Calculated properties

Compound & Space group & Case & Method & Remark & Result \\
\hline
IrCuAl2 & P4mm & - & revTPSS & doubtful: it includes the strain energy of another functional's geometry & enthalpy of formation -0.4 eV atom⁻¹ \\
Ga3Al3PAs5 & P3m1 & - & GFN1-xTB (tight binding) & - & bulk modulus B_0 63 GPa \\
PbO & - & sheet & HSE06@PBE & - & calculated band gap E_g 3.5 eV \\
SnSi5 & P2/m & - & PET-OMAD-S (machine-learned potential) & - & average volume per atom 22 Å³/atom \\
BaSrRu2O6 & Imm2 & -0.5% biaxial strain in the (001) plane & SevenNet-0 (machine-learned potential) & - & E(ε) − E(0) 0.425 meV per atom; average of the two in-plane principal stresses (tension taken as positive) -1.069 GPa \\
LaScNb2O8 & I-4 & -3% uniaxial strain along [001] & PBE & doubtful & effective mass of electrons 2.22 m_0 \\
TaNbMoP3 & P3m1 & - & PBEsol & - & c-axis resistivity–mean free path product 22.12 10⁻¹⁶ Ω m² \\
LiZn3SbO6 & R-3c & - & PBEsol & - & density 5.456 g/cm^3; mean nearest-neighbor separation 1.982 Å; lattice parameter a 9.138 Å; c lattice constant 10.63 Å; mean distance between the lithium site and the 11 closest atoms 2.362 Å \\